First-principles data

crystal	symmetry	functional	result
Ca10(PO4)6Te	P-3	r2SCAN	centroid of the Ca-projected phonon DOS 205 1/cm; centroid of the P-projected phonon DOS 640 1/cm; centroid of the O-projected phonon DOS 490 1/cm; centroid of the Te-projected phonon DOS 109 1/cm
Dy2Fe2Si2C	C2/m	r2SCAN	centroid of the Dy-projected phonon DOS 115 1/cm; centroid of the Fe-projected phonon DOS 251 1/cm; centroid of the Si-projected phonon DOS 301 1/cm; centroid of the C-projected phonon DOS 555 1/cm
SrCr2F6	C2/m	r²SCAN+U	centroid of the Sr-projected phonon DOS 134 1/cm; centroid of the Cr-projected phonon DOS 236 1/cm; centroid of the F-projected phonon DOS 259 1/cm
GeMoO4	I41md	r²SCAN+U	centroid of the Ge-projected phonon DOS 257 1/cm; centroid of the Mo-projected phonon DOS 257 1/cm; centroid of the O-projected phonon DOS 484 1/cm